Computed values

Mg$_{4}$ZnS$_{2}$SeTe$_{2}$ (Cm) by r2SCAN -> mass density 3.510 g/cm3, average nearest-neighbour interatomic distance 2.502 Å, lattice parameter along the a axis 14.13 Å, lattice parameter b 4.215 Å, cell parameter along the c axis 10.36 Å, β angle of the conventional unit cell 120.6 °
CaLaIr2 (Fm-3m) by r2SCAN -> mass density 11.00 g/cm3, average nearest-neighbour interatomic distance 3.023 Å, lattice parameter along the a axis 6.981 Å, mean bond length between the Ir site and its 8 nearest neighbours 3.023 Å
ScCd$_{2}$ (P6/mmm) by PBEsol -> mass density 7.218 g/cm3, average nearest-neighbour interatomic distance 2.886 Å, lattice parameter along the a axis 4.770 Å, cell parameter along the c axis 3.150 Å, mean bond length between the Cd site and its 3 nearest neighbours 2.754 Å
Ge$_{2}$Sn$_{3}$S$_{4}$Se$_{6}$ (P3m1) by r2SCAN+D3(BJ) -> mass density 5.185 g/cm3, average nearest-neighbour interatomic distance 2.590 Å, lattice parameter along the a axis 3.669 Å, cell parameter along the c axis 30.31 Å, mean bond length between the Ge site and its 6 nearest neighbours 2.535 Å
Ta$_{3}$NbV$_{2}$C$_{6}$ (P3m1) by r2SCAN -> mass density 10.72 g/cm3, average nearest-neighbour interatomic distance 2.170 Å, lattice parameter along the a axis 3.101 Å, cell parameter along the c axis 15.05 Å, mean bond length between the V site and its 6 nearest neighbours 2.138 Å
GaAl$_{5}$N$_{3}$As$_{3}$ (P3m1) by r2SCAN -> mass density 4.096 g/cm3, average nearest-neighbour interatomic distance 2.061 Å, lattice parameter along the a axis 3.554 Å, cell parameter along the c axis 17.47 Å, mean bond length between the As site and its 4 nearest neighbours 2.348 Å
InGa2As3 (P63mc) by r2SCAN -> mass density 5.382 g/cm3, average nearest-neighbour interatomic distance 2.486 Å, lattice parameter along the a axis 4.096 Å, cell parameter along the c axis 20.34 Å, mean bond length between the As site and its 4 nearest neighbours 2.522 Å
YLu$_{3}$S$_{8}$ (P1) by PBEsol -> mass density 5.680 g/cm3, average nearest-neighbour interatomic distance 2.467 Å, lattice parameter along the a axis 4.809 Å, lattice parameter b 7.586 Å, cell parameter along the c axis 8.222 Å, mean bond length between the Lu site and its 7 nearest neighbours 2.719 Å
NaBaLaI$_{6}$ (P3) by HSE06 -> mass density 5.052 g/cm3, average nearest-neighbour interatomic distance 3.373 Å, lattice parameter along the a axis 8.888 Å, cell parameter along the c axis 5.096 Å, average I-site bond length (first coordination sphere) 3.724 Å
GaSb$_{3}$N$_{3}$As (P3m1) by r2SCAN -> mass density 5.672 g/cm3, average nearest-neighbour interatomic distance 2.207 Å, lattice parameter along the a axis 3.619 Å, cell parameter along the c axis 14.25 Å, average Sb-site bond length (first coordination sphere) 2.348 Å
CsK$_{3}$Au$_{2}$Bi$_{2}$ (Pm) by r2SCAN -> mass density 5.812 g/cm3, average nearest-neighbour interatomic distance 3.155 Å, lattice parameter along the a axis 6.456 Å, lattice parameter b 6.952 Å, cell parameter along the c axis 7.165 Å, β angle of the conventional unit cell 109.4 °
Y2Ga2AlAs5 (R3m) by HSE06 -> mass density 4.417 g/cm3, average nearest-neighbour interatomic distance 2.530 Å, lattice parameter along the a axis 4.167 Å, cell parameter along the c axis 53.93 Å, average As-site bond length (first coordination sphere) 2.594 Å
Mg$_{2}$Zn$_{2}$SO$_{3}$ (Cm) by r2SCAN -> mass density 3.951 g/cm3, average nearest-neighbour interatomic distance 2.014 Å, lattice parameter along the a axis 11.27 Å, lattice parameter b 3.421 Å, cell parameter along the c axis 5.773 Å, β angle of the conventional unit cell 101.6 °
Tl2PBi (I-42d) by r2SCAN -> mass density 7.982 g/cm3, average nearest-neighbour interatomic distance 2.728 Å, lattice parameter along the a axis 6.506 Å, cell parameter along the c axis 12.75 Å, mean bond length between the Tl site and its 4 nearest neighbours 2.808 Å
half-Heusler LiZnN by r2SCAN -> mass density 4.972 g/cm3, average nearest-neighbour interatomic distance 2.108 Å, lattice parameter along the a axis 4.867 Å, mean bond length between the N site and its 8 nearest neighbours 2.108 Å; vs measured: density 4.61 g/cm³ (antifluorite type), a = 4.89 Å (C1 type, ordered)
anticotunnite Mg$_{2}$Ge by r2SCAN -> mass density 3.385 g/cm3, average nearest-neighbour interatomic distance 2.697 Å, lattice parameter along the a axis 7.041 Å, lattice parameter b 4.206 Å, cell parameter along the c axis 8.034 Å, shortest interatomic distance involving Mg 2.645 Å; vs measured: Mg2Ge (antifluorite, Fm-3m): density 3.08 g/cm³